Computed values

| Formula | System | Theory | Remark | Result |
|---|---|---|---|---|
| α-aluminium oxide | P_Al, charge -1, spin 1/2, about C3 symmetry, nucleus: Al with 6 O at 1.85 to 1.99 Å, 4.62 Å from the atom with the most spin, mean of 3 alike | HSE06 | - | quadrupole coupling eQVzz/h of ²⁷Al 2.48 MHz; field-gradient asymmetry η 0.28; net spin on the atom (in its Voronoi cell) 0.001 electrons |
| w-aluminium nitride | C_Al, charge -2, spin 1/2, about Cs symmetry, nucleus: Al with 4 N at 1.83 to 1.91 Å, 4.39 Å from the atom with the most spin | HSE06 | this charge is never the stable one | quadrupole coupling eQVzz/h of ²⁷Al 3.43 MHz; field-gradient asymmetry η 0.59; net spin on the atom (in its Voronoi cell) 0.003 electrons; net s spin on the atom (in its PAW sphere) 0.001 electrons; net p spin on the atom (in its PAW sphere) 0.001 electrons |